{"formula": "Y2Ge3 (001) surface", "sg": "Immm", "case": "12.5 Å thick film", "xc": "BEEF-vdW", "average DOS within approximately ±0.2 eV of the Fermi level [states/eV per atom]": 0.639}
{"formula": "K2NiF4-type Ca2SiO4", "sg": "I4/mmm", "case": "(100) surface, 5.3 Å film", "xc": "PBEsol+D3(BJ)", "ionisation energy [eV]": 3.88}
{"formula": "La4YSe5", "sg": "I4/m", "case": "(001) surface, 9.0 Å film", "xc": "r²SCAN+SOC", "remark": "doubtful: it includes the strain energy of another functional's geometry", "surface energy σ [J m⁻²]": 0.53}
{"formula": "HMnCl3", "sg": "P-1", "xc": "DFT-HSE06", "remark": "not the ground state", "calculated largest gap near EF [eV]": 4.543, "calculated HOMO-LUMO energy gap ΔEHL [eV]": 4.543, "maximum local spin moment [μB]": 4.581}
{"formula": "Sr2Pd4Zn3Al", "sg": "P-4m2", "case": "neutral Pd vacancy (site 1 of 3), 30-atom cell", "xc": "HISS", "average DOS within approximately ±0.4 eV of the Fermi level [states/eV per atom]": 0.315}
{"formula": "Cu2SiTe3", "sg": "Cm", "case": "neutral antisite silicon on the tellurium sublattice (Si_Te) (next to 2 Cu and 2 Si), vs. pure elements, 30 atoms/cell", "xc": "PET-OMat-S (machine-learned potential)", "E_form [eV]": 1.00}
{"formula": "K2NiF4-type SnBa2O4", "case": "substitutional phosphorus impurity at the oxygen site (P_O) (next to 2 Sn), sublattice concentration 1/20", "xc": "DFT-r2SCAN", "total spin magnetic moment of the cell [μB]": 1, "maximum local spin moment [μB]": 0.455}
{"formula": "Ag4PdNi3Mg", "sg": "Imm2", "xc": "DFT-r2SCAN", "magnetic moment [Bohr magnetons per atom]": 0.16}
{"formula": "ordered PbSnSe0.5S0.5Te", "sg": "Pmm2", "xc": "DFT (LDA)", "volume per atom [A^3/atom]": 28.3}
{"formula": "AgSb2F12", "sg": "P-1", "case": "ultrathin sheet, thickness of 2 layers", "xc": "r²SCAN+D3(BJ)", "average DOS within approximately ±0.2 eV of the Fermi level [states/eV per atom]": 0.338}
{"formula": "GaZnPdRh", "sg": "F-43m", "xc": "PET-MAD-S 1.6 (machine-learned potential)", "lowest ω_opt(Γ) (< 0 if imaginary) [cm⁻¹]": 159.2}
{"formula": "HgCd2S2Te", "sg": "Imm2", "xc": "DFT-r2SCAN", "volume per atom [A^3/atom]": 28.5}
{"formula": "NiPt2Hf", "sg": "P4/mmm", "case": "substitutional tantalum impurity at the hafnium site (Ta_Hf), sublattice concentration 1/8", "xc": "r²SCAN+rVV10", "substitutional energy [eV]": 1.99}
{"formula": "NaHS", "sg": "Pmc2_1", "xc": "evGW0@r²SCAN", "reflectance R at λ = 589 nm [%]": 5.076, "refractive index at 589 nm": 1.582, "Im(ñ) at 589 nm": 0.000, "refractive index at 193 nm": 1.912, "Im(ñ) at 193 nm": 0.136}
{"formula": "Mn3NbHf2", "sg": "P4/mmm", "xc": "DFT-r2SCAN", "cell parameter a [Å]": 3.124, "lattice parameter c [Å]": 9.564, "mass density [g/cm^3]": 10.94, "mean distance to the closest neighbouring atom [Å]": 2.702, "average distance between Hf and its 14 nearest neighbours [Å]": 2.932}
{"formula": "S", "sg": "P3_2", "case": "substitutional cobalt (Co_S) (site 2 of 2), sublattice concentration 1/27", "xc": "PBEsol+SOC", "total spin magnetic moment of the cell [μB]": 2.996, "maximum local spin moment [μB]": 1.968, "magnitude of the largest atomic orbital magnetic moment [μB]": 0.135}
{"formula": "ZnNaKO2 (110) surface", "sg": "C2/c", "case": "9.7 Å thick film", "xc": "DFT-HSE06", "electron affinity [eV]": 1.03}
{"formula": "Au2Sr4N (100) surface", "sg": "I4/mmm", "case": "12.6 Å thick film", "xc": "DFT-PBEsol", "average DOS within approximately ±0.2 eV of the Fermi level [states/eV per atom]": 0.503}
{"formula": "Ta3Mo4", "case": "(001) film, about 11 Å thick ({100} on the underlying cubic axes), with W for the outermost Mo", "xc": "DFT-r2SCAN", "WF [eV]": 4.19}
{"formula": "Ag4La5 (010) surface", "sg": "C2/m", "case": "8.0 Å thick film", "xc": "DFT-PBEsol", "average DOS within approximately ±0.2 eV of the Fermi level [states/eV per atom]": 1.141}
{"formula": "CaPdZnGa", "sg": "R3m", "case": "(11-20) surface, 4.3 Å film", "xc": "DFT-PBEsol", "WF [eV]": 3.90}
{"formula": "InMgCa (10-10) surface", "sg": "P-62m", "case": "20.7 Å thick film", "xc": "DFT-PBEsol", "calculated E_gap [eV]": 0.00}
{"formula": "Cu2Ag7", "sg": "P-1", "xc": "DFT-r2SCAN", "volume per atom [A^3/atom]": 16.1}
{"formula": "Mg2PtGaO6", "sg": "R3", "case": "neutral Pt vacancy, 40-atom cell, from the pure elements", "xc": "MACE-MPA-0 (machine-learned potential)", "E_form [eV]": 5.92}
{"formula": "Rh3W", "sg": "P6_3/mmc", "case": "substitutional ruthenium impurity at the rhodium site (Ru_Rh), sublattice concentration 1/18", "xc": "DFT-HSE06", "average DOS within approximately ±0.4 eV of the Fermi level [states/eV per atom]": 0.513}
{"formula": "Ag2BrCl3", "sg": "Pm", "xc": "r²SCAN+D3(BJ)", "cell parameter a [Å]": 6.659, "unit cell dimension b [Å]": 3.606, "lattice parameter c [Å]": 6.773, "mass density [g/cm^3]": 4.515, "mean distance to the closest neighbouring atom [Å]": 2.486, "average distance between Ag and its 4 nearest neighbours [Å]": 2.494}
{"formula": "InZr6C", "sg": "R-3", "xc": "PET-OMAD-S (machine-learned potential)", "single-crystal elastic constant C44 [GPa]": 49.11, "ν (Hill average)": 0.292, "polycrystalline longitudinal sound velocity [km/s]": 4.949, "shear sound speed (polycrystalline) [km/s]": 2.683, "θD from elastic constants [K]": 327.0}
{"formula": "ordered Zr0.75Ti0.25As (11-20) surface", "sg": "P3m1", "case": "5.6 Å thick film", "xc": "r²SCAN+SOC", "remark": "doubtful: it includes the strain energy of another functional's geometry", "surface energy σ [J m⁻²]": 1.50}
{"formula": "MoW3Ta3", "sg": "Cm", "case": "substitutional niobium impurity at the tungsten site (Nb_W) (site 1 of 3), sublattice concentration 1/12", "xc": "DFT-r2SCAN", "cell parameter a [Å]": 4.604, "unit cell dimension b [Å]": 3.215, "lattice parameter c [Å]": 15.97, "mean dopant-site bond length (CN = 14) [Å]": 2.966, "relative change in volume per atom [%]": 0.425}
{"formula": "YCaO4 (010) surface", "sg": "Cm", "case": "5.6 Å thick film", "xc": "SOGGA", "WF [eV]": 4.82}
{"formula": "HfCrCN", "sg": "P3m1", "case": "neutral missing hafnium atom (v_Hf) (next to 3 C and 3 N), 48-atom simulation cell", "xc": "DFT-r2SCAN", "maximum local spin moment [μB]": 2.499}
{"formula": "Pd3Eu (111) surface", "sg": "Pm-3m", "case": "7.1 Å thick film", "xc": "HSEsol", "magnetic moment [Bohr magnetons per atom]": 1.71}